Computed values

Compound  Symmetry  System  Method  Remark  Result
zinc-blende AlAs  F-43m  Be on Al's site next to Si on Al's site, in its lowest form at each charge  HSE06 hybrid DFT  not checked against measurements  lowest eigenvalue of the elastic dipole tensor in charge state 0 (positive for lattice expansion) -7.7 eV; P_2 (q = 0), elastic dipole tensor eigenvalue with P_1 ≤ P_2 ≤ P_3 (positive for expansion) -7.7 eV; maximum eigenvalue of the elastic dipole tensor P_ij for q = 0 (positive = expansive) -7.5 eV
adsorbed AlH2(CH2CHCH2) on Al-terminated NiAl(100)  -  -  RPBE//rev-vdW-DF2  the same calculation in rev-vdW-DF2 missed its lab check; some starts fell apart, so it may be short-lived  ΔE_ads (negative for stable adsorption) -2.31 eV; E_f [reference phases: Al(s), CH4(g), H2(g)] 2.04 eV
hydroxylated wurtzite ZnO(0001), with 5.6 bridging OH per nm²  -  surface O atom (bonded to H and Zn, and to B of the adsorbate; donating an H bond to O; 0.6 Å above the adsorbate-free surface's top heavy atom) beside intact adsorbed BF3, coverage 0.92 per nm²  r2SCAN ΔSCF on r2SCAN+rVV10 geometries  its lab check passed, but had no case like this; the slab has an unscreened polarization field; the slab's own field lowers the top's lines by roughly 0.2 eV against the substrate's; a bond of the surface opens  O 1s binding energy (referenced to the vacuum level of the adsorbate-free surface, calibrated to one measured line) 535.00 eV; ΔE_B(O 1s) relative to the substrate line 1.72 eV; O 1s CLS in the initial-state approximation, relative to the substrate peak 0.08 eV
Si_C near the SiO2/4H-SiC heterointerface, model 3 with both polar faces  -  0.5 Å into the 4H-SiC from interface 2, the C face, (000-1), of 4H-SiC against SiO2, at a site bonded to 4 Si  HISS  one site in one model; shallow levels aren't counted; includes a wider rearrangement of the stack  stable charge state q at E_F = E_V (4H-SiC) 2 e; defect charge state with the Fermi level at the conduction band edge of 4H-SiC 0.00 e
HF/H3PO4 cleavage of the Si-O bond in Si(OH)3-OH in water  -  3 further explicit waters, etchant at 1 mol/L, its parts already together, associative path  LC-ωPBE-D3(BJ)/SMD//B3LYP-D4  this method missed its lab check; in ωB97M-V/SMD it lies below a neighboring minimum, so is no barrier from that side  ΔG of TS2 vs. separated reactants (H transfer, 25 °C) 28.8 kJ/mol
ALD surface step H2O* + Br* → HBr* + OH* on Mo(321) with 6.3 nm⁻² of preadsorbed Br  -  1.11 nm² cell  optB88-vdW//rev-vdW-DF2  the same calculation in rev-vdW-DF2 missed its lab check on clean surfaces' barriers; the saddle has no imaginary mode on a rigid slab; the saddle is mainly another motion than the bond's breaking  reaction barrier referenced to the separately adsorbed reactants 0.81 eV; E_TS − E(separately adsorbed products) 0.20 eV
reaction Ru(acac)3* → Ru(CH3C(O)CC(CH3)O)(acac)2* + H* on Al-terminated RuAl(100) precovered with 1.9 CH3CH(CH2)CH3 per nm²  -  1.61 nm² cell, acac: acetylacetonate  harmonic transition-state theory on r2SCAN+rVV10//rev-vdW-DF2  the same calculation in rev-vdW-DF2 missed its lab check on clean surfaces' barriers; any barrier to entering the layer is left out; may be too fast, as any rise to the separated fragments isn't counted  log10(reaction probability per collision from the gas) at 300 °C, site blocking by the layer ignored 0.0
amorphous Na2Si2O5  -  reaction Na-O + HF → Na-F + H-O of one molecule with one Na-O bond, at one 2.55 Å bond picked for a low transition state, with the attacked Na bonded to 5 O, and the leaving O to 1 Si and 3 Na at angles of 84°, 89° and 161° to the bond  r2SCAN+rVV10  this method missed its lab check on reaction energies; a learned potential made the glass; other bonds change too; the search is unsure in glasses with a metal; the molecule falls apart with no barrier; the attacked bond doesn't fully break  overall reaction energy from the free gas molecule and guest-free glass to the product (negative if downhill) -1.83 eV
reaction of OH⁻ with Si(OH)3-CH2F in water that breaks the Si-C bond (cluster model of an as-made or post-plasma low-k film)  -  3 further explicit waters, etchant at 1 mol/L, associative path  PBE0-D3(BJ)/SMD//B3LYP-D4  this method missed its lab check  effective activation Gibbs energy at 25 °C (maximum rise above the lowest preceding minimum, reactants included) 111.2 kJ/mol; log10 of the per-bond transition state theory rate in s⁻¹ at 25 °C in 1 M etchant -6.7
a-In–Ga–Zn–O with cation ratio In:Ga:Zn = 4:1:1  -  Ga atom (bonded to 4 O; 3.79 Å from the defect) at an O vacancy with one H 4.0 Å away (charge -1; as H on metal; the missing O was bonded to 4 In; the metals nearest to the vacant site are In at 1.7 Å, In at 1.9 Å, In at 2.0 Å, Zn at 3.7 Å and Ga at 3.8 Å)  r2SCAN meta-GGA  not checked against measurements; a learned potential made the glass; metals trap two of the electrons, and in HSE06 such forms are almost never as stable as charge +1; without the cell's charged background, about 0.2 eV higher per unit of positive charge; with the core hole its sign may differ  Ga 1s BE shift (initial state only) vs. mean Ga BE of the defect-free film -0.13 eV; Ga 1s binding energy shift in the initial-state approximation, relative to the same atom without the defect -0.01 eV
BCl3 adsorbed on the bare (111) surface of Ge in a (2×2) adatom plus rest-atom reconstruction  -  coverage 0.60 per nm², reacted: split into BCl2 (on Ge) and Cl (on Ge), 1 B-Cl bond opened  ωB97M-V//r2SCAN+rVV10  the same calculation in r2SCAN+rVV10 missed its lab check; other products may be lower  reaction energy for chemisorption from the gas, with reaction at the surface (negative = exothermic) -1.56 eV
non-crystalline Al2O3 layer over a non-crystalline InGaZnO4 underlayer  -  Zn atom (bonded to 3 O at 1.85 to 1.99 Å; 3.9 Å from the defect's centre; 0.4 Å into the amorphous InGaZnO4 from the interface) at N on O's site with added H (charge +6; 3.7 Å into the amorphous InGaZnO4 from the interface) in a stack  r2SCAN ΔSCF on HSE06 geometries  atoms' shifts narrowly missed their lab check; one small model of the interface; includes a wider rearrangement of the stack; an unsure alignment; atoms move off their sites  Zn 2p binding energy shift with respect to the same atom without the defect 2.28 eV
the aqueous cleavage of the Si-O bond of SiF3-OTi(OH)3 (a cluster model of a silicate of Ti) by HF with H3O⁺  -  3 further explicit waters, etchant at 1 mol/L, its parts already together, associative path  r2SCAN-D4/SMD//B3LYP-D4  this method missed its lab check; includes the metal's uptake of water; the metal may hold too few waters; forms with a further bridge, which can be much lower, were left out  Gibbs energy ΔG of the post-reactive complex relative to the reactants at infinite separation (25 °C) -10.0 kJ/mol
antipolar orthorhombic (Pbca) Hf0.5Zr0.5O2 with Gd on 12.5% of the cation sites and compensating vacancies on 3.12% of the O sites  -  clamped to the polar phase's (001) plane at 0% biaxial strain, in its own lowest orientation, one quasi-random Hf14Zr14Gd4O62 cell  HSE06 on r2SCAN+rVV10 geometries  not checked against measurements  energy relative to the polar o-phase (Pca2_1) film 1.8 meV per formula unit
monoclinic zirconium oxide  -  complex of an oxygen vacancy and a germanium substitutional on zirconium, charge -1, spin 1/2, on the O site with 3 Zr at a mean 2.09 Å, about C1 symmetry, nucleus: Zr with 6 O at 2.04 to 2.28 Å, 2.89 Å from the atom with the most spin  r2SCAN on HSE06 geometries  the isotropic part is numerically unsure by about 3 MHz; the isotropic part lacks core polarization; in a test radical the isotropic part was over 25% off the all-electron value  a_iso(⁹¹Zr) -23.4 MHz
hydroxylated monoclinic HfO2(-111) slab carrying 2.3 bridging and 2.3 terminal OH groups per square nanometer  -  band of the O-H stretch of hydrogen-bonded OH bonded to two Hf (one mode per cell) at the reacting site after the step O-H* + ZrCl4 → O-ZrCl3* + HCl, 1.3 nm² cell  r2SCAN+rVV10  not checked against measurements; the product may have lower forms  IR intensity per cell with the field normal to the surface 27 km/mol
zinc-blende boron monoarsenide  -  scandium substitutional on boron, with the pure elements as reservoirs  rev-vdW-DF2 with HSE06 band edges  not converged with the cell's size; not checked against measurements  formation energy (E_F = E_g/2) 2.49 eV; lowest-formation-energy charge state at midgap 0.00 e
a-In–Ga–Zn–O with cation ratio In:Ga:Zn = 2:1:3  -  O atom (bonded to 1 In, 1 Ga and 2 Zn at 1.85 to 2.33 Å), defect-free, quenched sample 4  r2SCAN meta-GGA  such values missed their lab check; a learned potential made the glass  electric quadrupole coupling constant C_Q of the O-17 nucleus 2.21 MHz; electric field gradient asymmetry parameter 0.79
amorphous In-Ga-Zn oxide (In:Ga:Zn = 5:1:6)  -  O atom (of a hydroxyl; neighbours In at 2.06 Å (which has 6 O), In at 2.42 Å (5 O); H at 0.983 Å; 0.98 Å from the defect) at interstitial H (charge +1; as a hydroxyl; nearest metals Ga at 2.4 Å, In at 2.6 Å, Zn at 2.9 Å, In at 3.1 Å and In at 3.2 Å), 1 eV broadening, energy scale calibrated to ZnO's measured peak  LAK with a full core hole on r2SCAN geometries  not checked against measurements; a learned potential made the glass  O K-edge absorption cross section at the 1st of 4 peaks 0.61 Mb; O K-edge absorption cross section at the 2nd of 4 peaks 0.94 Mb; absolute height of the 3rd of 4 oxygen K-edge absorption peaks 1.07 Mb; σ_abs at the 4th of 4 O K-edge maxima 0.31 Mb
a-SiOC (9 at.% C, H-free, Si42C10O64 supercell)  -  reaction Si-O + H2S → Si-SH + H-O of one molecule with one Si-O bond, at one 1.67 Å bond picked as typical, with the attacked Si bonded to 3 O and 1 C, and the leaving O to 2 Si at an angle of 131° to the bond  r2SCAN on r2SCAN+rVV10 geometries  not checked against measurements; the glass is a bond-switching model  energy of the pre-reaction complex relative to the gas-phase molecule and the bare glass -0.23 eV
A-lanthanum(III) oxide  -  gold substitutional on lanthanum, in the growth that favours it most, with chemical potentials relative to the elements of 0 eV for Au and -7.53 eV for La  r2SCAN with HSE06 band edges  not checked against measurements  defect formation energy at the valence band maximum (q = +4) -1.76 eV; defect formation energy at the valence band maximum (q = +3) -1.32 eV; defect formation energy at the valence band maximum (q = +2) -0.59 eV; defect formation energy at the valence band maximum (q = 0) 1.74 eV; defect formation energy at the valence band maximum (q = -1) 4.47 eV; defect formation energy at the valence band maximum (q = -2) 6.28 eV
4H-carborundum  -  complex of a silicon-on-carbon antisite defect and a chlorine substitutional on carbon, 4H polytype, charge +2, spin 1/2, on the hexagonal site of C and the quasi-cubic site of C, about Cs symmetry, nucleus: Si with 4 C at 1.88 to 1.92 Å and 1 Si at 2.62 Å, 2.62 Å from the atom with the most spin  HSE06 hybrid DFT  -  Voronoi spin population of the atom 0.057 electrons; p-projected spin magnetization within the atom's PAW sphere 0.001 electrons; d contribution to the site's PAW-sphere spin magnetisation 0.016 electrons
β-Si3N4(0001) with 6.0 OH/nm² and 6.0 NH/nm²  -  band of the bend of OH bonded to Si (one mode per cell) at the reacting site after the step O-H* + SiMe3(NMe2) → O-SiMe3* + HNMe2, 1.5 nm² cell  GGA-PBEsol  not checked against measurements; the product may have lower forms  IR intensity per cell with the field normal to the surface 64 km/mol
initially bare Si(100), with buckled dimers (p(2×2)), then modified (added Br: 13.5 per nm²)  -  recoil ejection of Si2Br5 from the surface, kick along the outward normal to the group Si2Br5 as a whole, which has 1 Si-Si bond to the surface and whose Si lies 3.48 Å below the highest atom, 1.18 nm² cell at 0 K, one trajectory after a recoil of 1.925 eV  r2SCAN molecular dynamics  may be off, as the trajectory didn't conserve energy well  force pulling the Si2Br5 fragment back toward the surface at 59.45 fs 1.47 eV/Å; force pulling the Si2Br5 fragment back toward the surface at 138.94 fs 1.74 eV/Å; force pulling the Si2Br5 fragment back toward the surface at 365.5 fs -0.14 eV/Å; force pulling the Si2Br5 fragment back toward the surface at 683.47 fs 0.00 eV/Å; force pulling the Si2Br5 fragment back toward the surface at 961.7 fs -0.08 eV/Å; force pulling the Si2Br5 fragment back toward the surface at 1231.97 fs 0.06 eV/Å
NH3-assisted oxidation by H2O2 in water of the Ge-Si bond in a GeH2(OH)-SiH3 cluster representing SiGe  -  3 further explicit waters, etchant at 1 mol/L, its parts already together, multistep oxidation  r2SCAN-D4/SMD//B3LYP-D4  this method missed its lab check; ωB97M-V's barriers for Ge and SiGe are far above those from measured etch rates  effective activation Gibbs energy at 25 °C (maximum rise above the lowest preceding minimum, reactants included) 44.7 kJ/mol; base-10 logarithm of the per-bond Eyring rate in s⁻¹ at 25 °C and a pre-associated etchant concentration of 1 mol L⁻¹ 5.0
Ga2O3 (amorphous)  -  O atom (bonded to 3 Ga at 1.87 to 1.91 Å) (the lower in coupling of 2 such), defect-free, quenched sample 5  HSE06 on r2SCAN geometries  such values missed their lab check; a learned potential made the glass  electric quadrupole coupling constant C_Q of the O-17 nucleus 5.67 MHz
α-cristobalite SiO2(101) surface with 4.9 single silanol groups per nm²  -  loss peak (mostly the O-H stretch of weakly hydrogen-bonded OH bonded to Si; the lower in wavenumber of 2 such) in the infrared difference spectrum (after less before, reacting groups only, field normal to the surface, 20 cm-1 line width) of the step O-H* + RuCp2 → O-Ru(C5H5)* + CpH, 1.6 nm² cell  r2SCAN+rVV10  such values missed their lab check in r2SCAN+rVV10; the product may have lower forms  harmonic normal-mode frequency 3697 cm⁻¹
reactant complex of the gas-phase ligand exchange MoH2(EtCp)2 + Al(CH3)3 → MoH(EtCp)2(CH3) + AlH(CH3)2  -  singlet  r2SCAN-D4//ωB97X-D3(BJ)  not checked against measurements  enthalpy relative to the separated reactants at 298 K -66.7 kJ/mol
amorphous Ga-Zn oxide (Ga:Zn = 1:5)  -  Zn atom (bonded to 4 O; 3.88 Å from the defect) at an O vacancy holding one H (charge -1; as H on metal; the missing O was bonded to 1 Ga and 3 Zn; nearest metals Ga at 1.6 Å, Zn at 1.8 Å, Zn at 2.1 Å, Zn at 2.7 Å and Ga at 3.2 Å)  r2SCAN meta-GGA  such values missed their lab check; a learned potential made the glass; metals trap two of the electrons, and in HSE06 such forms are almost never as stable as charge +1  ⁶⁷Zn C_Q 17.3 MHz; electric field gradient asymmetry parameter 0.84
single oxygen vacancy with an added NH unit near the amorphous La2O3/amorphous SiO2 heterointerface  -  0.5 Å into the amorphous La2O3 from interface 1  r2SCAN meta-GGA  one site in one model; a metastable level in HSE06; the glass itself may hold the carrier; the same calculation in HSE06 missed its lab check  E(+1/0) − E_V, with E_V of amorphous La2O3 0.41 eV
[Sb(C4H4O6)(OH)4]⁻(aq)  -  octahedral, singlet, ligand bound by 1 alcohol O and 1 carboxyl O, protonated at alcohol O and carboxyl O; ligand, in any protonation state: L-tartrate  B3LYP-D4/C-PCM with no outer waters  -  bond length between Sb and the ligand's alcohol O 2.012 Å; distance from the Sb center to the coordinated carboxyl oxygen 2.121 Å; length of the shortest Sb–OH bond 1.984 Å; greatest antimony–oxygen distance to coordinated OH⁻ 2.022 Å
an O vacancy in amorphous In-Hf oxide (In:Hf = 5:1)  -  mean over 5 sites with 3 In + 1 Hf around the O site, Fermi level at the conduction band minimum, against ½O2  HSE06 hybrid DFT  a learned potential made the glass; not checked against measurements; some of its traps are shallow in r2SCAN, and may ionise in a larger cell  defect formation energy, q = 0 3.84 eV